1. clean Pt(111), reaction Hf(MeCp)2Me2 → Hf(MeCp)Me2* + MeCp* (Hf(MeCp)2Me2 = dimethylbis(methylcyclopentadienyl)hafnium), 1.07 nm² supercell, gas pressure 10 Pa: transition-state theory on optB88-vdW//r2SCAN+rVV10 (remark: r2SCAN+rVV10 missed its lab check on sticking probabilities; a higher saddle may lie on the way; a lower, reacted state exists; crowded by its periodic images; its electronic state is in doubt; the saddle may be that of another motion) Arrhenius Ea of the reaction from the adsorbed state at 250 °C 0.08 eV, base-10 logarithm of the unimolecular rate constant from the adsorbed state in s⁻¹ at 250 °C 11.7, common logarithm of the rate coefficient for the reverse process (per second) at 250 °C -1.5, log10 of the reactive uptake coefficient at 250 °C 0.0
2. amorphous TiO2 with 4.1 OH per nm², reaction Ru(tmm)(CO)3 → Ru(tmm)(CO)2* + CO (Ru(tmm)(CO)3 = tricarbonyl(trimethylenemethane)ruthenium) at a full inhibitor layer of acetylacetone (enol) (bound by Hacac + OH* → C5H7O2* + H2O; 2.0 per nm²), less one molecule per cell,, 1.46 nm² cell, gas at 10 Pa: transition-state theory on r2SCAN+rVV10 (remark: not checked against measurements; from a constrained structure, not a true saddle; one patch of a glass that a learned potential made; with estimated vibrations) Arrhenius Ea of the reaction from the adsorbed state at 250 °C 1.89 eV, log10 of the pre-exponential factor for the reaction from the adsorbed state in s⁻¹ at 250 °C 12.7, base-10 logarithm of the unimolecular rate constant from the adsorbed state in s⁻¹ at 250 °C -5.4, common logarithm of the rate coefficient for the reverse process (per second) at 250 °C 6.3, log10 of the reactive uptake coefficient at 250 °C -16.5
3. clean Ir(111), reaction MoCl5 → MoCl4* + Cl*, 1.02 nm² supercell, gas pressure 10 Pa: transition-state theory on rev-vdW-DF2//r2SCAN+rVV10 (remark: this method missed its lab check on sticking probabilities) Arrhenius Ea of the reaction from the adsorbed state at 250 °C 0.18 eV, base-10 logarithm of the unimolecular rate constant from the adsorbed state in s⁻¹ at 250 °C 11.2, common logarithm of the rate coefficient for the reverse process (per second) at 250 °C 9.4, log10 of the site-normalised forward rate (s⁻¹) at 250 °C, reverse step neglected 4.1
4. TiN(111) terminated by a full O overlayer where the next N plane would sit, with one H per three O, reaction O-H* + AlMe3 → O-AlMe2* + CH4 (AlMe3 = trimethylaluminium), 0.93 nm² supercell, gas pressure 10 Pa: transition-state theory on optB88-vdW//r2SCAN+rVV10 (remark: r2SCAN+rVV10 missed its lab check on sticking probabilities) Arrhenius Ea of the reaction from the adsorbed state at 250 °C 0.10 eV, base-10 logarithm of the unimolecular rate constant from the adsorbed state in s⁻¹ at 250 °C 12.0, common logarithm of the rate coefficient for the reverse process (per second) at 250 °C 4.1, log10 of the reactive uptake coefficient at 250 °C 0.0
5. clean Mo(110), reaction acetone → C3H5O* + H* (by C-H scission), 1.12 nm² supercell, gas pressure 10 Pa: transition-state theory on r2SCAN+rVV10 (remark: this method missed its lab check on sticking probabilities; the adsorbed molecule has a nearly broken bond) Arrhenius Ea of the reaction from the adsorbed state at 250 °C 0.30 eV, log10 of the pre-exponential factor for the reaction from the adsorbed state in s⁻¹ at 250 °C 12.8, base-10 logarithm of the unimolecular rate constant from the adsorbed state in s⁻¹ at 250 °C 9.9
6. native cobalt oxide, modelled as wurtzite CoO(0001) with 5.7 bridging OH/nm², reaction [C4H9S]* + MoCl5 → Cl* + [C4H9S]MoCl4 at a full inhibitor layer of butanethiol (bound by BuSH + OH* → C4H9S* + H2O; 5.7 per nm²), less one molecule per cell,, 1.40 nm² supercell, gas pressure 10 Pa: transition-state theory on rev-vdW-DF2//r2SCAN+rVV10 (remark: not checked against measurements; from a constrained structure, not a true saddle; its electronic state is in doubt; the adsorbed precursor is ionized, so this holds only at about one per cell; the top may be a constrained point on the way into the layer; this method nearly closes the oxide's gap; with estimated vibrations) Arrhenius Ea of the reaction from the adsorbed state at 400 °C 1.44 eV, base-10 logarithm of the unimolecular rate constant from the adsorbed state in s⁻¹ at 400 °C 1.4
7. β-Si3N4(0001) with mixed OH/NH termination (6.0 and 6.0 groups per nm², respectively), reaction O-H* + Ru(tmm)(CO)3 → O-Ru(CO)3(tmm·H)* (Ru(tmm)(CO)3 = tricarbonyl(trimethylenemethane)ruthenium) at a full inhibitor layer of bis(dimethylamino)dimethylsilane (bound by SiMe2(NMe2)2 + H* → SiC4H12N* + C2H7N; 2.0 per nm²), less one molecule per cell,, 1.50 nm² supercell, gas pressure 10 Pa: transition-state theory on r2SCAN+rVV10 (remark: not checked against measurements; the slab has a lower form; with estimated vibrations) Arrhenius Ea of the reaction from the adsorbed state at 250 °C 1.36 eV, log10 of the pre-exponential factor for the reaction from the adsorbed state in s⁻¹ at 250 °C 12.4, base-10 logarithm of the unimolecular rate constant from the adsorbed state in s⁻¹ at 250 °C -0.7, common logarithm of the rate coefficient for the reverse process (per second) at 250 °C 1.8, log10 of the site-normalised forward rate (s⁻¹) at 250 °C, reverse step neglected -8.5
8. amorphous HfO2 with 6.7 OH/nm², reaction O-H* + Hf(NMe2)4 → O-Hf(NMe2)3* + HNMe2 (Hf(NMe2)4 = tetrakis(dimethylamido)hafnium) at a full inhibitor layer of (dimethylamino)trimethylsilane (bound by SiMe3(NMe2) + H* → SiC3H9* + C2H7N; 2.5 per nm²), 1.19 nm² supercell, gas pressure 10 Pa: transition-state theory on rev-vdW-DF2//r2SCAN+rVV10 (remark: not checked against measurements; one patch of a glass that a learned potential made; the top may be a constrained point on the way into the layer; with estimated vibrations) Arrhenius Ea of the reaction from the adsorbed state at 250 °C 1.59 eV, base-10 logarithm of the unimolecular rate constant from the adsorbed state in s⁻¹ at 250 °C -5.5, log10 of the reactive uptake coefficient at 250 °C -18.4
9. amorphous SiO2 after drying, with exposed, strained Si and a free OH coverage of 1.4 per nm², reaction Si3H8 → SiH(SiH3)2* + H* (opening one of the surface's Si-O bonds), 1.45 nm² supercell, gas pressure 10 Pa: transition-state theory on optB88-vdW//r2SCAN+rVV10 (remark: r2SCAN+rVV10 missed its lab check on sticking probabilities; one patch of a glass that a learned potential made; the slab has a lower form) Arrhenius Ea of the reaction from the adsorbed state at 250 °C 0.55 eV, base-10 logarithm of the unimolecular rate constant from the adsorbed state in s⁻¹ at 250 °C 6.4, common logarithm of the rate coefficient for the reverse process (per second) at 250 °C -3.0, log10 of the site-normalised forward rate (s⁻¹) at 250 °C, reverse step neglected 0.0
10. clean Co(0001), reaction MoCl5 → MoCl5* (between the inhibitors) at a full inhibitor layer of acetic acid (bound by AcOH → C2H3O2* + ½ H2; 6.8 per nm²), less one molecule per cell,, 1.47 nm² supercell, gas pressure 10 Pa: transition-state theory on rev-vdW-DF2//r2SCAN+rVV10 (remark: not checked against measurements; from a constrained structure, not a true saddle; the adsorbed precursor is ionized, so this holds only at about one per cell; the inhibitors move aside, over an unknown barrier; the top may be a constrained point on the way into the layer; with estimated vibrations) Arrhenius Ea of the reaction from the adsorbed state at 400 °C 0.27 eV, base-10 logarithm of the unimolecular rate constant from the adsorbed state in s⁻¹ at 400 °C 10.2, log10 of the site-normalised forward rate (s⁻¹) at 400 °C, reverse step neglected 4.1
11. amorphous Al2O3 with 7.2 OH/nm², reaction O-H* + MoO2Cl2 → O-MoO2Cl* + HCl at a full inhibitor layer of bis(dimethylamino)dimethylsilane (bound by SiMe2(NMe2)2 + H* → SiC4H12N* + C2H7N; 1.8 per nm²), less one molecule per cell,, 1.11 nm² supercell, gas pressure 10 Pa: transition-state theory on r2SCAN+rVV10 (remark: not checked against measurements; one patch of a glass that a learned potential made; the slab has a lower form; with estimated vibrations) Arrhenius Ea of the reaction from the adsorbed state at 400 °C 0.70 eV, log10 of the pre-exponential factor for the reaction from the adsorbed state in s⁻¹ at 400 °C 13.2, base-10 logarithm of the unimolecular rate constant from the adsorbed state in s⁻¹ at 400 °C 8.0, common logarithm of the rate coefficient for the reverse process (per second) at 400 °C 8.9, Ea,des of the gaseous product at 400 °C (Arrhenius) 0.45 eV, log10(A_des / s⁻¹) for the gaseous product at 400 °C 15.5
12. clean W(110), reaction HfCp2Me2 → Hf(C5H5)2Me* + Me* (HfCp2Me2 = bis(cyclopentadienyl)dimethylhafnium) at a full inhibitor layer of trimethoxy(propyl)silane (bound by Si(nPr)(OMe)3 → SiC5H13O2* + CH2O* + ½ H2; 2.0 per nm²), less one molecule per cell,, 1.48 nm² supercell, gas pressure 10 Pa: transition-state theory on rev-vdW-DF2//r2SCAN+rVV10 (remark: not checked against measurements; from a constrained structure, not a true saddle; the reference layer relaxed to a lower form; the true top may be higher; with estimated vibrations) Arrhenius Ea of the reaction from the adsorbed state at 250 °C 1.46 eV, base-10 logarithm of the unimolecular rate constant from the adsorbed state in s⁻¹ at 250 °C -0.9, common logarithm of the rate coefficient for the reverse process (per second) at 250 °C 6.5, log10 of the site-normalised forward rate (s⁻¹) at 250 °C, reverse step neglected -1.3
13. clean Ru(0001), reaction Hf(NMe2)4 → C8H23HfN4* + H* (by C-H scission; Hf(NMe2)4 = tetrakis(dimethylamido)hafnium) at a full inhibitor layer of HCOOH (bound by HCOOH → CHO2* + ½ H2; 7.6 per nm²), less one molecule per cell,, 1.57 nm² supercell, gas pressure 10 Pa: transition-state theory on r2SCAN+rVV10 (remark: not checked against measurements; the inhibitors move aside, over an unknown barrier; with estimated vibrations) Arrhenius Ea of the reaction from the adsorbed state at 250 °C 0.30 eV, log10 of the pre-exponential factor for the reaction from the adsorbed state in s⁻¹ at 250 °C 8.6, base-10 logarithm of the unimolecular rate constant from the adsorbed state in s⁻¹ at 250 °C 5.7, common logarithm of the rate coefficient for the reverse process (per second) at 250 °C 7.2, log10 of the reactive uptake coefficient at 250 °C -5.3
14. amorphous Ta2O5 with 4.7 OH/nm², reaction [C6H6N]* + Ru(tmm)(CO)3 → [C6H6N]Ru(tmm)(CO)2* + CO (Ru(tmm)(CO)3 = tricarbonyl(trimethylenemethane)ruthenium) at a full inhibitor layer of aniline (bound by aniline + OH* → C6H6N* + H2O; 3.9 per nm²), 1.27 nm² supercell, gas pressure 10 Pa: transition-state theory on rev-vdW-DF2//r2SCAN+rVV10 (remark: not checked against measurements; one patch of a glass that a learned potential made; the slab has a lower form; with estimated vibrations) Arrhenius Ea of the reaction from the adsorbed state at 250 °C 2.57 eV, base-10 logarithm of the unimolecular rate constant from the adsorbed state in s⁻¹ at 250 °C -12.0, common logarithm of the rate coefficient for the reverse process (per second) at 250 °C 12.2, log10 of the reactive uptake coefficient at 250 °C -26.2
15. AlN(0001) with three NH2 and one NH3 per four surface Al atoms, reaction N-H* + Hf(NEtMe)4 → N-Hf(NEtMe)3* + HNEtMe (Hf(NEtMe)4 = tetrakis(ethylmethylamido)hafnium), 1.00 nm² supercell, gas pressure 10 Pa: transition-state theory on optB88-vdW//r2SCAN+rVV10 (remark: r2SCAN+rVV10 missed its lab check on sticking probabilities; crowded by its periodic images; the polar slab has an unscreened field) Arrhenius Ea of the reaction from the adsorbed state at 250 °C 1.02 eV, base-10 logarithm of the unimolecular rate constant from the adsorbed state in s⁻¹ at 250 °C 1.4, common logarithm of the rate coefficient for the reverse process (per second) at 250 °C 12.9, log10 of the reactive uptake coefficient at 250 °C -6.9
16. a-Si2N2O with mixed termination (1.7 NH2 + 3.4 OH + 3.4 NH per nm²), reaction O-H* + SiMe3(NMe2) → O-SiMe3* + HNMe2 (SiMe3(NMe2) = (dimethylamino)trimethylsilane), 1.18 nm² supercell, gas pressure 10 Pa: transition-state theory on HSE06-D3(BJ)//r2SCAN+rVV10 (remark: r2SCAN+rVV10 missed its lab check on sticking probabilities; its edge-sharing tetrahedra may be unusually reactive; one patch of a glass that a learned potential made; the slab has a lower form) Arrhenius Ea of the reaction from the adsorbed state at 250 °C 0.61 eV, base-10 logarithm of the unimolecular rate constant from the adsorbed state in s⁻¹ at 250 °C 5.5, common logarithm of the rate coefficient for the reverse process (per second) at 250 °C -1.0, log10 of the reactive uptake coefficient at 250 °C -5.3